We ran DFT (PBE) on Si6CSnGe4 (Cm, No. 8) and found that its mean shortest distance from Sn to any other atom is 2.583 angstrom and its mean shortest distance from Ge to any other atom is 2.321 angstrom.